First-principles data

At the optB88-vdW//rev-vdW-DF2 level, bond scission in CH3OH* to give CH3* and OH* on Mo(110) with a pre-existing N(CH3)2 adlayer of density 4.5 nm⁻² (1.12 nm² cell) (remark: the same calculation in rev-vdW-DF2 missed its lab check on clean surfaces' barriers; the layer rearranges into a higher form than its reference, and a lower one may exist; only an estimate, as no saddle converged) shows an activation barrier from the adsorbed reactant of 0.80 eV, a reverse activation barrier from the separately adsorbed products of 2.36 eV and an energy of the transition state relative to the gas-phase reactant of 0.43 eV. According to r2SCAN+rVV10, a 4-atom In cluster on Ag(111) (lowest form found, unreacted with the surface) (remark: this method missed its lab check; a larger cell may hold a lower, longer shape) has a binding energy per atom against isolated adatoms (positive if bound) of 0.27 eV, an energy to detach one atom as an isolated adatom of 0.46 eV, a binding energy per atom against free atoms (positive if bound) of 2.69 eV and an energy to split into adsorbed clusters of 2 and 2 atoms of 0.63 eV. At the r2SCAN+rVV10 level, a surface Rh atom (bonded to H and 9 Rh, and to C of the adsorbate; 0.1 Å above the adsorbate-free surface's top heavy atom; one of 2 alike) beside the adsorbed product of the step Me* → CH2* + H* (earlier: Me is adsorbed alone) on clean Rh(111) surface (coverage 1.01 per nm²) (remark: the product may have lower forms) shows a bond length Rh-H of 1.82 Å, a shortest bond length Rh-Rh of 2.67 Å, a longest bond length Rh-Rh of 2.77 Å and a bond length Rh-C (to the adsorbate) of 2.01 Å. According to r2SCAN meta-GGA, an O atom (bonded to 3 In and 1 Ga; to 4 In without the defect; 1.91 Å from the defect) at an O vacancy (charge +2; the missing O was bonded to 1 In and 2 Ga; nearest metals In at 2.3 Å, Ga at 2.3 Å, Ga at 2.4 Å, In at 2.9 Å and In at 3.4 Å) in amorphous In-Ga-Zn oxide (In:Ga:Zn = 3:2:1) (remark: not checked against measurements; a learned potential made the glass; includes a lasting rearrangement of the glass; without the cell's charged background, about 0.2 eV higher per unit of positive charge; with the core hole its sign may differ) has an initial-state O 1s binding-energy shift (relative to its element's mean in the defect-free film) of 0.57 eV and an initial-state O 1s binding-energy shift (relative to the same atom without the defect) of 0.67 eV. At the r2SCAN meta-GGA level, La_Al–La_Al in α-Al2O3 (charge 0, atom: O with 2 Al at 1.79 to 1.92 Å and 2 La at 2.14 to 2.39 Å, 2.1 Å from the defect) shows a Bader charge of O (ground state) of -1.51 e and a change in the Bader charge of O (from the perfect crystal) of 0.16 e. At the r2SCAN meta-GGA level, a Zn atom (bonded to 5 O; to 4 O without the defect; 2.55 Å from the defect) at interstitial H (charge -1; as a hydroxyl; nearest metals Ga at 2.5 Å, Zn at 2.5 Å, Zn at 2.6 Å, Ga at 2.7 Å and In at 2.9 Å) in amorphous indium gallium zinc oxide with an atomic ratio of In:Ga:Zn = 1:3:2 (remark: not checked against measurements; a learned potential made the glass; metals trap two of the electrons, and in HSE06 such forms are almost never as stable as charge +1; includes a lasting rearrangement of the glass; without the cell's charged background, about 0.2 eV higher per unit of positive charge; with the core hole its sign may differ) shows an initial-state Zn 1s binding-energy shift (relative to its element's mean in the defect-free film) of -0.47 eV and an initial-state Zn 1s binding-energy shift (relative to the same atom without the defect) of -0.73 eV. According to r2SCAN meta-GGA, B at the Σ3(112)[1-10] symmetric tilt GB in fcc Cu (interstitial, 6.39 solute atoms per nm²) (remark: the solute changed the boundary's structure) has a shortest B-Cu distance of 2.07 Å, a shortest B-B distance of 2.53 Å, a Bader charge of the B solute of -0.27 e and an expansion normal to the boundary, relative to the clean one of 0.35 Å. According to r2SCAN meta-GGA, an In atom (bonded to 5 O and 1 H; to 6 O without the defect; 1.99 Å from the defect) at an O vacancy holding two H (charge +2; as one H on metal and a hydroxyl; the missing O was bonded to 3 In and 1 Zn; nearest metals In at 2.1 Å, In at 2.2 Å, Zn at 2.7 Å, In at 2.7 Å and Zn at 2.9 Å) in amorphous indium gallium zinc oxide with an atomic ratio of In:Ga:Zn = 3:1:1 (remark: such values missed their lab check, which had only other elements; a learned potential made the glass) has a quadrupole coupling C_Q of ¹¹⁵In of -135 MHz and a field-gradient asymmetry η of 0.35. At the PBEsol on r2SCAN geometries level, B_Ti in a-Ti47N33O20 (mean over sites) (remark: not checked against measurements; a learned potential made the glass; only 2 sites gave a value; sites were chosen for an easy hop of the host's atom) shows a barrier to hop into a neighbouring Ti vacancy of 0.64 eV. According to PBEsol on HSE06 geometries, Y_Hf–Y_Zr in ZrHfO4 [Pc, No. 7] (polar orthorhombic phase, Hf and Zr in alternate (001) planes, charge -1, spin 1/2, about C1 symmetry, nucleus: O with 1 Hf at 2.06 Å, 1 Zr at 2.11 Å and 2 Y at 2.20 to 2.98 Å, 2.66 Å from the atom with the most spin) (remark: this charge is never the stable one) has an isotropic ¹⁷O hyperfine coupling a of -7.24 MHz, an axial ¹⁷O hyperfine coupling b (A∥ = a + 2b) of -13.5 MHz, a quadrupole coupling eQVzz/h of ¹⁷O of 1.66 MHz and a net spin on the atom (in its Voronoi cell) of 0.087 electrons. At the DFT (PBEsol) level, N diffusion along the coincidence interface of Ir(111) with N-terminated WC-type TaN(0001) (matched at 16:13 surface cells, rotated by 13.9°, TaN strained by 2.7% and 2.7%) (remark: the same calculation in r2SCAN missed its lab check; an idealized interface) shows an energy of the substitutional N above the most stable state of N there of 0.54 eV. At the r2SCAN meta-GGA level, an O atom (of a hydroxyl; neighbours In at 2.09 Å (which has 7 O), In at 2.19 Å (6 O), In at 2.36 Å (6 O); H at 1.006 Å; 1.01 Å from the defect) at interstitial H (charge +1; as a hydroxyl; nearest metals In at 2.3 Å, In at 2.5 Å, In at 2.8 Å, In at 2.8 Å and In at 2.8 Å) in amorphous In-Ga oxide (In:Ga = 2:1) (remark: not checked against measurements; a learned potential made the glass; without the cell's charged background, about 0.2 eV higher per unit of positive charge; with the core hole its sign may differ) shows an initial-state O 1s binding-energy shift (relative to its element's mean in the defect-free film) of 0.30 eV and an initial-state O 1s binding-energy shift (relative to the same atom without the defect) of 0.68 eV. At the r2SCAN ΔSCF level, B_Si–Hf_Si in beta-Si3N4 (charge -1, atom: N with 1 B at 1.52 Å, 1 Si at 1.67 Å and 1 Hf at 1.97 Å, 1.5 Å from the defect) (remark: such values missed their lab check) shows a core-level N 1s binding-energy shift (relative to the same site in the perfect crystal) of -1.74 eV, a core-level N 1s binding-energy shift (relative to the mean over N's sites in the perfect crystal) of -2.04 eV, an initial-state part of the N 1s shift (relative to the same site in the perfect crystal) of -1.50 eV and a final-state (screening) part of the N 1s shift (relative to the same site in the perfect crystal) of -0.24 eV. At the HSE06 hybrid DFT level, C replacing O, plus added H, near the interface of an amorphous HfO2 layer on amorphous InGa3Zn2O8 (1.9 Å into the amorphous InGa3Zn2O8 from interface 1) (remark: one site in one model; the passivant doesn't stay bonded at the defect) shows a net spin moment (charge state +2) of 1 μB and a largest Hirshfeld spin of one atom, on C (charge state +2) of 0.32 μB. According to binary-encounter-Bethe (BEB) theory on G0W0 levels//ωB97X-D3(BJ), gaseous In(CF3)2 (name: bis(trifluoromethyl)indium) (remark: not checked against measurements) has an electron energy at the peak of the ionization cross section of 111 eV. According to B3LYP-D4/C-PCM, TS3 of aqueous Hf-O bond cleavage in Hf(OH)3-OHf(OH)3 (a HfO2 cluster model) by H2O2 with its O-O bond intact (3 further explicit waters, etchant at 1 mol/L, a path on which the metal first binds the new group; at this point: H transfer) has a Hf-O distance (bond to the leaving group) of 2.182 Å and a magnitude of the imaginary frequency of 484 cm-1. According to RPBE on rescaled r2SCAN geometries, B bound to the Ti vacancy in AlTi2N [P6_3/mmc, No. 194] (B next to 4 Al and 5 Ti, one Al atom moved from its own site to a site of Ti, including the vacancy's formation, B taken from B2H6 with release of H2, removed Ti referred to the pure element) (remark: not checked against measurements) has a solution energy (without zero-point energy) of 4.18 eV and a solution energy (with zero-point energy from r2SCAN) of 3.80 eV. According to r2SCAN + T-matrix and Boltzmann transport, the Gd_Zn defect in GaInZnO4 [R3m, No. 160] (ordered model, charge +1, no free-carrier scattering, 1e20 defects/cm³) (remark: this method missed its lab check on dopants that give free carriers; the real, disordered material conducts heat much less well) has a mean phonon-defect scattering rate from the mass change alone (0.5 THz) of 0.011 ns⁻¹, a mean phonon-defect scattering rate from the mass change alone (1 THz) of 0.23 ns⁻¹, a mean phonon-defect scattering rate from the mass change alone (1.5 THz) of 1.9 ns⁻¹, a mean phonon-defect scattering rate from the mass change alone (2 THz) of 16 ns⁻¹, a mean phonon-defect scattering rate from the mass change alone (3 THz) of 42 ns⁻¹ and a mean phonon-defect scattering rate from the mass change alone (4 THz) of 43 ns⁻¹. At the one-shot HSE06 on r2SCAN+rVV10 orbitals and geometries level, a freestanding (001)-oriented monoclinic ZrO2 (P21/c) thin film with a thickness of 6 cation layers (2×1 cell, bare, doped with 2 Al for Zr and 1 O vacancy per 54 Å² cell, dopants in the second cation layer) (remark: not checked against measurements; the k-mesh can miss a band edge) shows an ionisation energy (face near the dopants) of 8.87 eV, an ionisation energy (far face) of 8.38 eV, an electron affinity (face near the dopants) of 3.76 eV, an electron affinity (far face) of 3.27 eV and a calculated band gap (counting any surface states) of 5.11 eV. According to r2SCAN + harmonic transition-state theory, interstitial P (P_i) diffusion in Pd [Fm-3m, No. 225] (remark: not checked against measurements; run without spin, though r2SCAN would give the crystal moments) has a log10 of the diffusivity in m²/s (100 °C) of -24.2, a log10 of the diffusivity in m²/s (400 °C) of -15.9, a log10 of the diffusivity in m²/s (800 °C) of -12.1, an activation energy of diffusion (Arrhenius slope at 400 °C) of 1.38 eV and a log10 of the diffusion prefactor D0 in m²/s (400 °C) of -5.6. According to r2SCAN ΔSCF on r2SCAN+rVV10 geometries, an O atom (in C3NiO3; bonded to C) of the adsorbed product of the step Ni(CO)4 → Ni(CO)3* + CO* on clean W(110) surface (coverage 0.88 per nm²) (remark: its lab check passed, but had no case like this; the product may have lower forms; a charge-transfer final state, so the main line may lie higher) has a core-level O 1s binding energy (from the Fermi level, calibrated to one measured line) of 532.65 eV. At the ωB97M-V/SMD//B3LYP-D4 level, OH⁻-mediated Si–N bond breaking in the SiF3-N(SiH3)2 cluster model of silicon nitride in water (6 further explicit waters, etchant at 1 mol/L, an alternative to the lowest path found, associative path) (remark: this method missed its lab check; rough, as a constrained structure stands in for a saddle; ωB97M-V's Si-N barriers are far below those from measured etch rates) shows a Gibbs energy barrier at 25 °C (largest rise from the reactants or any minimum reached first) of 81.3 kJ/mol. According to r2SCAN meta-GGA, an O atom (bonded to 1 In and 2 Ga; 2.56 Å from the defect) at an O vacancy (charge 0; the missing O was bonded to 2 In and 2 Ga; nearest metals Ga at 1.0 Å, Ga at 2.2 Å, In at 2.2 Å, In at 2.8 Å and Ga at 3.2 Å) in In-Ga-O in the amorphous phase (In:Ga at. ratio 1:5) (remark: not checked against measurements; a learned potential made the glass; with the core hole its sign may differ) has an initial-state O 1s binding-energy shift (relative to its element's mean in the defect-free film) of 0.46 eV and an initial-state O 1s binding-energy shift (relative to the same atom without the defect) of 0.31 eV. At the DD-r2SCAN level, Al_Si–H_i in α-quartz SiO2 (net spin 0 μB at charge 0 and 1 μB at charge -1) (remark: one charge is never the lowest (negative U); such values missed their lab check) shows a relaxation energy (charge 0, from the geometry of charge -1) of 6.36 eV. According to r2SCAN molecular dynamics, the B recoil in BN (hexagonal BN structure, bonded to 3 N, 192-atom cell at 0 K, at r2SCAN+rVV10's lattice, kicked about 3° off [11-20], 33° from pointing at a bonded neighbour, on a line that passes 0.1 Å from the B atom 2.5 Å ahead) has a greatest kinetic energy of any other atom (after a recoil of 11.9 eV) of 2.6 eV, a greatest kinetic energy of any other atom (after a recoil of 14.3 eV) of 3.1 eV, a greatest kinetic energy of any other atom (after a recoil of 17.2 eV) of 3.5 eV, a greatest kinetic energy of any other atom (after a recoil of 20.6 eV) of 4.1 eV, a greatest kinetic energy of any other atom (after a recoil of 24.8 eV) of 4.6 eV and a greatest kinetic energy of any other atom (after a recoil of 29.7 eV) of 5.3 eV. At the transition-state theory on RPBE with r2SCAN+rVV10's prefactor level, a single Al adatom at a B step (with a triangular microfacet), with Ge in every second site of its edge, of Al(111) (remark: the same calculation in r2SCAN+rVV10 missed its lab check on barriers; the adatom is metastable, as it's lower once it enters or rearranges the surface; the added element's arrangement is assumed; only a scale, as the barrier is under 3 kT) shows a rate per path of descending the step by a hop (250 °C) of 2.7e+11 s⁻¹ and a rate per path of descending the step by a hop (400 °C) of 4.5e+11 s⁻¹. According to DLPNO-CCSD(T)/CBS//B3LYP-D4 plus ωB97M-V/SMD solvation, the aqueous cleavage of the Si-B bond of Si(OH)3-BH3⁻ (a cluster model of boron-doped silicon) by F⁻ (3 further explicit waters, etchant at 1 mol/L, an alternative to the lowest path found, direct path with no adduct) (remark: this method missed its lab check; continuum solvation is poor at so high a charge) has a Gibbs energy barrier at 25 °C (largest rise from the reactants or any minimum reached first) of 157.3 kJ/mol. At the r2SCAN+rVV10 level, the etch step F(g) → F (on its neighbour Si), with the surface's C-Si parted (the first reaction of F• near the C-Si back bond of (*Si)3CF) on F-terminated 4H-SiC(000-1), one F per top C atom (0.98 nm² cell) (remark: this method missed its lab check on barriers; another bond may react more easily; on the hexagonally stacked one of this polytype's two terraces; semilocal DFT tends to lower or remove radicals' barriers) shows an activation barrier (from the adsorbed state) of 0.06 eV, a transition-state energy (relative to the separated reactants) of -0.05 eV and a reverse barrier of 2.30 eV. According to LAK on r2SCAN geometries, an O atom (bonded to 2 In and 2 Zn; 3.78 Å from the defect) at two interstitial H from a split H2 (charge 0; as one H on metal and a hydroxyl; the metals nearest to either H are Zn at 1.6 Å, Zn at 2.4 Å, Zn at 2.5 Å, In at 2.6 Å and In at 2.7 Å) in amorphous In-Zn oxide (In:Zn = 1:5) (remark: such values missed their lab check; a learned potential made the glass; includes a lasting rearrangement of the glass) has a quadrupole coupling C_Q of ¹⁷O of 1.58 MHz. According to HSE06-D3(BJ)//r2SCAN+rVV10 with a ωB97M-V cluster correction, the reaction CH3(g) + H* → CH4(g) (abstraction by a radical) at a surface Sn atom next to Ge on Ge(001)-(2×1)-H surface (2.56 nm² cell) (remark: not checked against measurements) has a reaction energy (from the separated reactants to the separated products) of -1.92 eV, a reaction energy (from the separated reactants to the adsorbed products, before desorption) of -2.09 eV and a desorption energy of the gaseous product of 0.16 eV. At the harmonic transition-state theory on r2SCAN+rVV10//rev-vdW-DF2 level, CH3CHCHC* → CH3CCHC* + H* on the Al-terminated Ni2Al3(10-11) surface (remark: the same calculation in rev-vdW-DF2 missed its lab check on barriers) shows a log10 of the forward rate constant in s⁻¹ (200 °C) of 2.7, a log10 of the forward rate constant in s⁻¹ (300 °C) of 4.4, a log10 of the forward rate constant in s⁻¹ (400 °C) of 5.6 and a log10 of the backward rate constant in s⁻¹ (300 °C, per site at unit coverages) of 3.4. According to DFT (PBEsol), the band of the Si-Cl stretch of Cl bonded to Si (one mode per cell) at the reacting site before the step Cl* + H* → HCl(g) (at the two atoms of one dimer (Si-Cl and Si-H)) on otherwise clean Si0.75Ge0.25(001)-2×1 (2.4 nm² cell) has a harmonic wavenumber of 507 cm-1.